Calculated properties

DD-PBE0 on HSE06 geometries run on α-aluminium oxide, Os substitutional on Al, charge +1, spin 1, about C1 symmetry, nucleus: O with 3 Al at 1.87 to 2.04 Å and 1 Os at 1.94 Å, 1.94 Å from the atom with the most spin (remark: not fully relaxed) finished: isotropic hyperfine parameter a for ¹⁷O = -4.20 MHz, ¹⁷O dipolar hyperfine coupling T (A∥ = a_iso + 2T) = 5.70 MHz, atomic spin population (Voronoi partitioning) = 0.134 electrons
DD-PBE0 on HSE06 geometries run on monoclinic gallia, Ag substitutional on Ga, charge -1, spin 1/2, on the Ga site with 6 O at a mean 2.00 Å, about C1 symmetry, nucleus: O with 3 Ga at 1.85 to 2.07 Å and 1 Ag at 2.14 Å, 2.14 Å from the atom with the most spin finished: isotropic hyperfine parameter a for ¹⁷O = -55.8 MHz, ¹⁷O dipolar hyperfine coupling T (A∥ = a_iso + 2T) = -21.4 MHz, ¹⁷O quadrupolar coupling constant CQ = -2.17 MHz, atomic spin population (Voronoi partitioning) = 0.123 electrons
HSE06 hybrid DFT run on baddeleyite (zirconium oxide), Ni substitutional on Zr, charge +2, spin 1, about C1 symmetry, nucleus: O with 1 Ni at 1.92 Å and 2 Zr at 2.38 to 2.55 Å, with the most spin (remark: a lower, rearranged state exists) finished: isotropic hyperfine parameter a for ¹⁷O = -31.4 MHz, ¹⁷O dipolar hyperfine coupling T (A∥ = a_iso + 2T) = -64.6 MHz, ¹⁷O quadrupolar coupling constant CQ = -12.9 MHz, quadrupole asymmetry parameter = 0.73, atomic spin population (Voronoi partitioning) = 0.962 electrons, s-projected spin magnetization within the atom's PAW sphere = 0.015 electrons
r2SCAN on HSE06 geometries run on polar orthorhombic hafnium dioxide [Pca2_1], Si–H defect pair (Si_Hf–H_i), charge 0, spin 1/2, about C1 symmetry, nucleus: O with 1 Si at 1.66 Å and 2 Hf at 2.10 to 2.26 Å, 1.66 Å from the atom with the most spin (remark: this charge is never the stable one; the electron may be partly the host's own; in a test radical the isotropic part was over 25% off the all-electron value) finished: isotropic hyperfine parameter a for ¹⁷O = -39.4 MHz, ¹⁷O dipolar hyperfine coupling T (A∥ = a_iso + 2T) = -8.86 MHz